{"formula": "clean Ge(100)-p(2×2) with buckled dimers", "case": "reaction AlCl3 → AlCl2* + Cl* (dissociative adsorption), A = 1.28 nm² per surface cell", "xc": "HSE06-D3(BJ)//r²SCAN+rVV10", "remark": "not checked against measurements", "precursor-state adsorption energy before reaction (negative = bound) [eV]": -1.95, "energy change on going from the separated reactants to the product [eV]": -1.51, "reaction energy relative to the separated reactants, product at the best site found [eV]": -1.57}
{"formula": "hydroxylated h-La2O3(0001) with 10.0 OH/nm²", "case": "reaction OH* + N2H4 → NHNH2* + H2O (surface group's replacement), A = 1.20 nm² per surface cell", "xc": "HSE06-D3(BJ)//r²SCAN+rVV10", "remark": "not checked against measurements", "precursor-state adsorption energy before reaction (negative = bound) [eV]": -0.85, "energy of reaction between isolated reactants and isolated products [eV]": 0.70, "ΔE_rxn from the separated reactants to the separated products, at the most favourable site found [eV]": 0.51, "reaction energy from separated reactants to adsorbed products, before desorption [eV]": 0.18, "desorption energy of the gaseous product [eV]": 0.53}
{"formula": "β-Si3N4(0001) with surface Si-H and NH densities of 6.0 and 6.0 nm⁻²", "case": "etch step (*N)2(*NH)SiH + H2O(g) → (*N)2(*NH)Si(OH) + H2(g) (H2O replacing H), simulation cell of 1.50 nm²", "xc": "r²SCAN+rVV10", "remark": "not checked against measurements", "adsorption energy of the pre-reaction complex (negative if exothermic) [eV]": -0.42, "E(separated products) − E(separated reactants) [eV]": -1.09, "overall reaction energy at the best site identified (reactants and products both separated) [eV]": -1.21, "reaction energy from separated reactants to adsorbed products [eV]": -1.15, "desorption energy of the gas-phase product [eV]": 0.06}
{"formula": "m-HfO2(001) surface hydroxylated with 7.6 bridge-bonded OH per nm²", "case": "reaction O-H* + AlCl3 → O-AlCl2* + HCl (first ligand exchange), A = 1.06 nm² per surface cell", "xc": "ωB97M-V//r²SCAN+rVV10", "remark": "not checked against measurements", "precursor-state adsorption energy before reaction (negative = bound) [eV]": -3.02, "energy of reaction between isolated reactants and isolated products [eV]": -2.05, "ΔE_rxn from the separated reactants to the separated products, at the most favourable site found [eV]": -2.55, "reaction energy from separated reactants to adsorbed products, before desorption [eV]": -2.53, "desorption energy of the gaseous product [eV]": 0.48}
{"formula": "α-cristobalite SiO2(101) surface with 4.9 single silanol groups/nm²", "case": "reaction Y-O-H* + SiH3(NiPr2) → Y-O-SiH3* + HNiPr2 (next cycle's ligand exchange; following O-H* + YCp3 → O-Y(C5H5)2* + CpH and then O-Y(C5H5)2* + H2O → O-Y(C5H5)(OH)* + CpH and then O-Y(C5H5)(OH)* + H2O → O-Y(OH)2* + CpH; the grafted Y is bonded to three O and one OH of the surface), in-plane supercell area of 1.63 nm²", "xc": "rev-vdW-DF2//r²SCAN+rVV10", "remark": "not checked against measurements; a surface group had already gained or lost an atom, unlike in the equation; the reference surface relaxed to a lower form; the starting fragment isn't quite the equation's", "energy of adsorption of the unreacted species (exothermic taken as negative) [eV]": -0.71, "E(separated products) − E(separated reactants) [eV]": -0.85, "reaction energy from isolated reactants to adsorbed products (before desorption) [eV]": -1.25, "desorption energy of the gas-phase product [eV]": 0.40}
{"formula": "clean Si(111)-(2×2) adatom–rest-atom surface", "case": "etch step CF3I(g) → CF3 (on 1 Si) + I (on 1 Si) (CF3I breaking its C-I bond), surface area of 1.54 nm² per cell", "xc": "r²SCAN+rVV10", "remark": "not checked against measurements", "adsorption energy of the unreacted molecule (negative = exothermic) [eV]": -0.55, "energy change from the separated reactants to the product [eV]": -3.17}
{"formula": "a-Si2N2O with coverages of 1.7 nm⁻² for NH2, 3.4 nm⁻² for OH and 3.4 nm⁻² for NH", "case": "etch step (*O)SiF3 + HF(g) → *OH + SiF4(g) (HF breaking the last Si-O back bond, with a neighbouring group of the surface as the proton's relay; once the site has reacted with 2 HF; the site also has a dative bond to *NH2), Si centre, initial d(Si–F) = 1.64, 1.64, 1.67 Å, d(Si–N) = 1.74 Å, d(Si–O) = 1.77 Å, breaking the bond initially 1.77 Å long, 1.18 nm² cell", "xc": "r²SCAN+rVV10", "remark": "not checked against measurements; one patch of a glass that a learned potential made; one site of one small amorphous model; the reference surface relaxed to a lower form; the surface is metastable, as it has a lower form", "adsorption energy of the pre-reaction complex (negative if exothermic) [eV]": -0.86, "overall reaction energy at the best site identified (reactants and products both separated) [eV]": -0.40}
{"formula": "hydroxylated TiO2 (anatase) (001), 4.7 terminal OH/nm^2", "case": "reaction O-Ti(OMe)3* + H2O → O-Ti(OH)(OMe)2* + MeOH (co-reactant's ligand exchange; following O-H* + Ti(OMe)4 → O-Ti(OMe)3* + MeOH; the grafted Ti is bonded to one O and one OH of the surface), A = 1.28 nm² per surface cell", "xc": "r²SCAN+rVV10", "remark": "not checked against measurements", "precursor-state adsorption energy before reaction (negative = bound) [eV]": -0.82, "energy of reaction between isolated reactants and isolated products [eV]": 0.62, "ΔE_rxn from the separated reactants to the separated products, at the most favourable site found [eV]": 0.15, "reaction energy from separated reactants to adsorbed products, before desorption [eV]": 0.01, "desorption energy of the gaseous product [eV]": 0.61}
{"formula": "α-AlF3(01-12) with a single AlF3 ad-unit", "case": "ligand transfer F* + SnCl4 → Cl* + SnFCl3, which hands Cl to the added Al atom (originally bonded to 5 F), surface area of 1.92 nm² per cell", "xc": "rev-vdW-DF2//r²SCAN+rVV10", "remark": "not checked against measurements", "adsorption energy of the unreacted molecule (negative = exothermic) [eV]": -1.12, "E_rxn, isolated reactants to isolated products [eV]": 0.65, "reaction energy from the separated reactants to the adsorbed products, before desorption [eV]": -0.98, "product desorption energy [eV]": 1.63}
{"formula": "InN(10-10) clean surface", "case": "reaction AlCl3(g) → AlCl2* + Cl* (dissociative adsorption; AlCl2 goes to the N atom and Cl to the In atom) at two bonded surface atoms (bare In and bare N), A = 1.61 nm² per surface cell", "xc": "RPBE//r²SCAN+rVV10", "remark": "not checked against measurements", "precursor-state adsorption energy before reaction (negative = bound) [eV]": -2.39, "energy change on going from the separated reactants to the product [eV]": -2.71}
{"formula": "fluorinated α-Al2O3 (0001) surface with an F coverage of 10.2 nm⁻²", "case": "ligand transfer F* + AlCl(CH3)2 → CH3* + AlFCl(CH3), which hands CH3 to a top Al atom (originally bonded to 2 O and 2 F; already with 2 CH3 in place of as many F), surface area of 1.37 nm² per cell", "xc": "r²SCAN+rVV10", "remark": "not checked against measurements; the starting surface has a lower form", "adsorption energy of the unreacted molecule (negative = exothermic) [eV]": -1.58, "reaction energy from the separated reactants to the adsorbed products, before desorption [eV]": 0.72}
{"formula": "GaAs(110) clean surface", "case": "reaction PH3(g) → PH2* + H* (dissociative adsorption; PH2 goes to the Al atom and H to the As atom) at two bonded surface atoms (bare Al and bare As), A = 1.35 nm² per surface cell", "xc": "ωB97M-V//r²SCAN+rVV10", "remark": "not checked against measurements", "precursor-state adsorption energy before reaction (negative = bound) [eV]": -0.95, "energy change on going from the separated reactants to the product [eV]": -0.73}